We ran anisotropic Eliashberg theory in r²SCAN on Ti4CN3 in R-3m and found that its r2SCAN superconducting critical temperature from the anisotropic Eliashberg equations with any spin–orbit coupling (SOC) correction applied is 6.4 K.

When Rb6SnI8 in R-3 is calculated with r²SCAN+rVV10, the compression modulus is 13 GPa.